DFT results

Within r2SCAN+rVV10 with HSE06 band edges, Pbca HfO2(010) on R-3 ZnPdF6(01-12) is found to have a valence band discontinuity ΔEv (positive if higher in HfO2) of 1.47 eV and a conduction band discontinuity ΔEc (positive if higher in HfO2) of 3.57 eV.
PbI2(0001) [4H polytype]/rhombohedral MoS2(0001) was studied in r2SCAN+rVV10 with HSE06 band edges, where its valence band discontinuity ΔEv (positive if higher in PbI2) equals -0.833 eV and its conduction band discontinuity ΔEc (positive if higher in PbI2) equals -0.0454 eV.
Li2O(111)/YOF(0001) was studied in r2SCAN+rVV10 with HSE06 band edges, where its valence band discontinuity ΔEv (positive if higher in Li2O) equals 2.41 eV and its conduction band discontinuity ΔEc (positive if higher in Li2O) equals 2.42 eV.
Within r2SCAN+rVV10 with HSE06 band edges, Pbam Bi2Al4O9(010) on Amm2 BaTiO3(010) is found to have a valence band discontinuity ΔEv (positive if higher in Bi2Al4O9) of -0.305 eV and a conduction band discontinuity ΔEc (positive if higher in Bi2Al4O9) of 0.0396 eV.
Within r2SCAN+rVV10 with HSE06 band edges, InP(100)/Ga2Te5(121) is found to have a valence band discontinuity ΔEv (positive if higher in InP) of 0.203 eV and a conduction band discontinuity ΔEc (positive if higher in InP) of 0.0901 eV.
Within r2SCAN+rVV10 with HSE06 band edges, NaCl(110)/CaBr2(110), coincidence cell 2 is found to have a valence band discontinuity ΔEv (positive if higher in NaCl) of -0.938 eV and a conduction band discontinuity ΔEc (positive if higher in NaCl) of -0.138 eV.
Within r2SCAN+rVV10 with HSE06 band edges, Fm-3m MgO(100) on F-43m BeTe(100), fit 2 is found to have a valence band discontinuity ΔEv (positive if higher in MgO) of -3.39 eV and a conduction band discontinuity ΔEc (positive if higher in MgO) of 0.918 eV.
AgCl(111)/K2PdCl4(100), coincidence cell 2 was studied in r2SCAN+rVV10 with HSE06 band edges, where its valence band discontinuity ΔEv (positive if higher in AgCl) equals 1.78 eV and its conduction band discontinuity ΔEc (positive if higher in AgCl) equals 1.09 eV.
NaCl(110)/SrGd2O4(001) was studied in r2SCAN+rVV10 with HSE06 band edges (remark: 4f levels left out), where its valence band discontinuity ΔEv (positive if higher in NaCl) equals -2.11 eV and its conduction band discontinuity ΔEc (positive if higher in NaCl) equals -0.511 eV.
Within r2SCAN+rVV10 with HSE06 band edges, ThO2(111)/CeO2(111) is found to have a valence band discontinuity ΔEv (positive if higher in ThO2) of -0.0525 eV and a conduction band discontinuity ΔEc (positive if higher in ThO2) of 2.50 eV.
Within r2SCAN+rVV10 with HSE06 band edges, SrTe(100)/Ba3As14(001) is found to have a valence band discontinuity ΔEv (positive if higher in SrTe) of 1.09 eV and a conduction band discontinuity ΔEc (positive if higher in SrTe) of 1.53 eV.
La2Hf2O7(110)/Ba2TiO4(10-1) was studied in r2SCAN+rVV10 with HSE06 band edges, where its valence band discontinuity ΔEv (positive if higher in La2Hf2O7) equals 0.199 eV and its conduction band discontinuity ΔEc (positive if higher in La2Hf2O7) equals 0.339 eV.
P4mm PbTiO3(100) on R3m BaTiO3(11-20) was studied in r2SCAN+rVV10 with HSE06 band edges, where its valence band discontinuity ΔEv (positive if higher in PbTiO3) equals 1.25 eV and its conduction band discontinuity ΔEc (positive if higher in PbTiO3) equals 0.438 eV.
ZnSe(110)/LaRhO3(100), coincidence cell 2 was studied in r2SCAN+rVV10 with HSE06 band edges, where its valence band discontinuity ΔEv (positive if higher in ZnSe) equals -0.318 eV and its conduction band discontinuity ΔEc (positive if higher in ZnSe) equals -0.123 eV.
Within r2SCAN+rVV10 with HSE06 band edges, Ima2 Ba2In2O5(100) on Pm-3m BaSnO3(100) is found to have a valence band discontinuity ΔEv (positive if higher in Ba2In2O5) of 2.19 eV and a conduction band discontinuity ΔEc (positive if higher in Ba2In2O5) of 1.78 eV.
P63/mmc BN(0001) on P42/mbc SeO2(100) was studied in r2SCAN+rVV10 with HSE06 band edges, where its valence band discontinuity ΔEv (positive if higher in BN) equals 2.67 eV and its conduction band discontinuity ΔEc (positive if higher in BN) equals 3.17 eV.
Within r2SCAN+rVV10 with HSE06 band edges, LaOBr(001)/ThOTe(001) is found to have a valence band discontinuity ΔEv (positive if higher in LaOBr) of -2.23 eV and a conduction band discontinuity ΔEc (positive if higher in LaOBr) of 2.26 eV.
Si2CN4(100)/SiO2(110) (I-42d) was studied in r2SCAN+rVV10 with HSE06 band edges, where its valence band discontinuity ΔEv (positive if higher in Si2CN4) equals 2.17 eV and its conduction band discontinuity ΔEc (positive if higher in Si2CN4) equals 0.112 eV.
Within r2SCAN+rVV10 with HSE06 band edges, P42/nmc ZrO2(001) on Fm-3m CaS(100) is found to have a valence band discontinuity ΔEv (positive if higher in ZrO2) of -2.89 eV and a conduction band discontinuity ΔEc (positive if higher in ZrO2) of -0.594 eV.
KMgF3(100)/AlAs(100) was studied in r2SCAN+rVV10 with HSE06 band edges, where its valence band discontinuity ΔEv (positive if higher in KMgF3) equals -5.21 eV and its conduction band discontinuity ΔEc (positive if higher in KMgF3) equals 2.61 eV.
Within r2SCAN+rVV10 with HSE06 band edges, NaI(100)/hexagonal GaN(10-10) is found to have a valence band discontinuity ΔEv (positive if higher in NaI) of -0.0581 eV and a conduction band discontinuity ΔEc (positive if higher in NaI) of 1.21 eV.
tetragonal ZrO2(001)/SnO2(100) was studied in r2SCAN+rVV10 with HSE06 band edges, where its valence band discontinuity ΔEv (positive if higher in ZrO2) equals -0.247 eV and its conduction band discontinuity ΔEc (positive if higher in ZrO2) equals 2.59 eV.
Within r2SCAN+rVV10 with HSE06 band edges, Fm-3m LiCl(100) on P63/m LaBr3(10-11) is found to have a valence band discontinuity ΔEv (positive if higher in LiCl) of -0.715 eV and a conduction band discontinuity ΔEc (positive if higher in LiCl) of 2.77 eV.
Within r2SCAN+rVV10 with HSE06 band edges, Ba2BiSbO6(11-20)/MoSe2(0001) is found to have a valence band discontinuity ΔEv (positive if higher in Ba2BiSbO6) of -0.429 eV and a conduction band discontinuity ΔEc (positive if higher in Ba2BiSbO6) of 0.871 eV.
Within r2SCAN+rVV10 with HSE06 band edges, NaCl(100)/ScF3(100) is found to have a valence band discontinuity ΔEv (positive if higher in NaCl) of 2.44 eV and a conduction band discontinuity ΔEc (positive if higher in NaCl) of 0.330 eV.
LuTaO4(010)/SrS2(112) was studied in r2SCAN+rVV10 with HSE06 band edges, where its valence band discontinuity ΔEv (positive if higher in LuTaO4) equals -3.73 eV and its conduction band discontinuity ΔEc (positive if higher in LuTaO4) equals -0.400 eV.
Within r2SCAN+rVV10 with HSE06 band edges, F-43m InP(110) on Cmcm Sr2Ta2O7(010) is found to have a valence band discontinuity ΔEv (positive if higher in InP) of 3.33 eV and a conduction band discontinuity ΔEc (positive if higher in InP) of 0.351 eV.
Within r2SCAN+rVV10 with HSE06 band edges, Si(110)/Ca2GeO4(010) is found to have a valence band discontinuity ΔEv (positive if higher in Si) of 3.46 eV and a conduction band discontinuity ΔEc (positive if higher in Si) of -0.873 eV.
Within r2SCAN+rVV10 with HSE06 band edges, FeS2(100)/FeP2(101) is found to have a valence band discontinuity ΔEv (positive if higher in FeS2) of -0.991 eV and a conduction band discontinuity ΔEc (positive if higher in FeS2) of -0.367 eV.
Within r2SCAN+rVV10 with HSE06 band edges, PtO2(010)/KF(100) is found to have a valence band discontinuity ΔEv (positive if higher in PtO2) of 0.0603 eV and a conduction band discontinuity ΔEc (positive if higher in PtO2) of -6.23 eV.
AlInP2(100) [zincblende (110)]/InP(110) was studied in r2SCAN+rVV10 with HSE06 band edges, where its valence band discontinuity ΔEv (positive if higher in AlInP2) equals -0.310 eV and its conduction band discontinuity ΔEc (positive if higher in AlInP2) equals 0.495 eV.
La2O2S(0001)/trigonal Pr2O3(0001) was studied in r2SCAN+rVV10 with HSE06 band edges (remark: 4f levels left out), where its valence band discontinuity ΔEv (positive if higher in La2O2S) equals 0.858 eV and its conduction band discontinuity ΔEc (positive if higher in La2O2S) equals -0.255 eV.